ScZn₂LiO₄ (space group I4̄) / DFT (PBEsol) / volume 11.9 Å³/atom
γ′-Co₄N, ε_[001] = +2%, uniaxial / DFT (LDA) / volume 9.8 Å³/atom